| crystal | symmetry | system | functional | remark | result |
|---|---|---|---|---|---|
| an adlayer of Cp on Pt(111) | - | 1.69 nm² cell | rev-vdW-DF2 | - | Φ(θ = 0.6 nm⁻²) 5.19 eV; q_Bader per adsorbate (average, 0.6 nm⁻²) 0.14 e; Φ(θ = 1.2 nm⁻²) 4.57 eV; q_Bader per adsorbate (average, 1.2 nm⁻²) 0.09 e; Φ(θ = 1.8 nm⁻²) 4.14 eV; q_Bader per adsorbate (average, 1.8 nm⁻²) 0.02 e |
| zinc-blende indium phosphide | - | P-on-In antisite, most favourable atomic arrangement for each defect charge | hybrid DFT (HSE06) | - | relaxation volume at charge +2, Fermi level at the top of the valence band -12.8 Å³; ΔV_rel (q = +2, E_F = E_C) 15.6 Å³; strain derivative of the defect formation energy, dE_f/dε, for biaxial tension in the (001) plane, q = +2, E_F at the VBM 51 meV/%; formation energy change per unit tensile strain under [110] uniaxial stress, q = +2, E_F at the valence band maximum 25 meV/% |
| vapor-phase ligand metathesis of SnCl2 with Si2H6 giving SnHCl and SiH3SiH2Cl | - | - | ωB97M-V//ωB97X-D3(BJ) | not checked against measurements | activation enthalpy at 298 K relative to the separated reactants on the singlet surface 72.9 kJ mol⁻¹ |
| single W atom adsorbed on a pseudomorphic Pt single layer on W(110) | - | - | transition-state theory on PBEsol with r2SCAN+rVV10's prefactor | not checked against measurements; the added element's arrangement is assumed | single-path hopping rate in the most favourable direction at 25 °C 1.8e-10 s⁻¹; single-path hopping rate in the most favourable direction at 100 °C 5.4e-06 s⁻¹; single-path hopping rate in the most favourable direction at 250 °C 0.67 s⁻¹; single-path hopping rate in the most favourable direction at 400 °C 450 s⁻¹ |
| N on O's site in amorphous In-Ga-Zn oxide (In:Ga:Zn = 4:2:3) | - | at an O site originally bonded to Ga at 1.85 Å, In at 2.09 Å, In at 2.14 Å | DD-PBE0 | a learned potential made the glass; not checked against measurements, and a related check on crystals missed; one site in one model; includes a lasting rearrangement of the glass | trap depth E_c − E_t (+1/-1) 1.13 eV; trap level E_t − E_v (+1/-1) 1.94 eV |
| gas-phase reaction TeH(NHMe) → Te + MeNH2 | - | - | ωB97M(2)//PBE0-D3(BJ) | not checked against measurements; spin-orbit coupling is treated only roughly | ΔrH(298 K) 55.0 kJ mol⁻¹ |
| zinc-blende silicon carbide | - | Sc-for-Si substitution, charge -1, defect conc. 1E20 cm-3, w/o free-carrier scattering | HSE06 (partly with r2SCAN force constants) + T-matrix and Boltzmann transport | the same calculation in r2SCAN missed its lab check on dopants that give free carriers; the defect's scattering is probably a little low; may not be converged in the phonon mesh; from a small supercell, whose images affect the defect strongly | κ_L at 200 K 390 W/mK; κ_L at 400 K 203 W/mK; κ_L at 600 K 142 W/mK |
| Sb + F⁺ dissociation channel of gas-phase SbF⁺ | - | - | ωB97M-V//ωB97X-D3(BJ) | not checked against measurements | 0 K dissociation energy 13.03 eV |
| a-InGaZnO4 (cooling rate 3 K/ps) | - | O atom (bonded to 4 In; 3.82 Å from the defect) at interstitial H (charge +1; as a hydroxyl; nearest metals Ga at 2.3 Å, Ga at 2.6 Å, In at 2.8 Å, In at 3.1 Å and In at 3.1 Å) | LAK on r2SCAN geometries | such values missed their lab check; a learned potential made the glass | ¹⁷O quadrupole coupling C_Q (eQV_zz/h) 2.76 MHz |
| reaction Rh(CH2CHCCH2)(Cp)* → Rh(Cp)* + CH2CHCCH2* on Rh(111) | - | - | harmonic transition-state theory on RPBE//rev-vdW-DF2 | - | base-10 logarithm of the forward reaction rate constant in s⁻¹ at 200 °C 12.0; base-10 logarithm of the forward reaction rate constant in s⁻¹ at 300 °C 12.1; base-10 logarithm of the forward reaction rate constant in s⁻¹ at 400 °C 12.2; log10 k_b (s⁻¹ per site, unit coverages) at 300 °C 9.9 |
| baddeleyite (zirconia) | - | interstitial C, charge +4, C1 symmetry, atom: the defect's C, with 3 O and 3 Zr as neighbours | DFT (r2SCAN) | the structure may be metastable in r2SCAN | highest single-atom vibrational wavenumber with all other atoms frozen 1319 1/cm; Einstein wavenumber along the intermediate principal axis (all other atoms fixed) 1225 1/cm; lowest principal Einstein frequency of the atom with the rest of the lattice held fixed 751 1/cm |
| Xe–Lu pair (neutral atoms, isolated) | - | most stable electronic state found, E = 0 for the dissociated atoms | scalar-relativistic r2SCAN | not checked against measurements | E_int at R = 0.4 Å 8303.9 eV; E_int at R = 0.45 Å 5710.6 eV; E_int at R = 0.5 Å 4057.8 eV; E_int at R = 0.6 Å 2203.4 eV; E_int at R = 0.7 Å 1256.1 eV; E_int at R = 0.8 Å 743.3 eV |
| amorphous SiO2 bearing 4.1 silicon-bound CH3 groups per square nanometer | - | surface C atom (bonded to 3 H, and to C of the adsorbate; 0.1 Å above the adsorbate-free surface's top heavy atom) beside reacted CO2 (turned into C2H3O2 (with CH3 from the slab, on Si)), surface coverage 0.69 nm⁻² | HSE06 ΔSCF on r2SCAN+rVV10 geometries | its lab check passed, but had no case like this; one small patch, and a learned potential made the glass; other products may be lower | BE(C 1s) relative to E_vac of the surface prior to adsorption (single-line experimental calibration) 290.13 eV |
| gas-phase oxidative addition Rh(C2H4)(acac) + CH3CH2I → Rh(C2H4)(C2H5)(acac)I | - | acac: acetylacetonate | ωB97X-D3(BJ) | - | reaction entropy ΔS_r (298 K, 1 bar) -188.9 J/(mol K); zero-point energy difference (products minus reactants) 7.2 kJ mol⁻¹ |
| Al (aluminum) | Fm-3m | compressive loading in the [100] direction, uniaxial stress state | DFT (r2SCAN) | - | true compressive stress at 11.2% compression 9.40 GPa; true compressive stress at 12% compression 9.27 GPa; true compressive stress at 12.5% compression 8.99 GPa; true compressive stress at 13% compression 8.52 GPa; true compressive stress at 14% compression 7.22 GPa |
| the reaction CO* → C* + O* on Sc/Si-terminated ScSi(010) (axes c < a < b) | - | - | harmonic transition-state theory on RPBE//rev-vdW-DF2 | the program warned about an electronic state | base-10 logarithm of the forward reaction rate constant in s⁻¹ at 200 °C 4.7; base-10 logarithm of the forward reaction rate constant in s⁻¹ at 300 °C 6.0; base-10 logarithm of the forward reaction rate constant in s⁻¹ at 400 °C 7.0; log10 k_b (s⁻¹ per site, unit coverages) at 300 °C 4.6; log10 of the fraction of gas-phase collisions with the surface that lead to reaction at 300 °C -0.5 |